Computed values

crystal & symmetry & functional & result \\
\hline
orthorhombic SrCaGa & No. 62 & r2SCAN meta-GGA & reflectance (450 nm) 44 %; reflectance (550 nm) 62 %; reflectance (633 nm) 66 %; reflectance (650 nm) 67 % \\
monoclinic Y$_{4}$Te$_{5}$Se & No. 12 & HSE06 hybrid DFT & calculated band gap 0.2 eV \\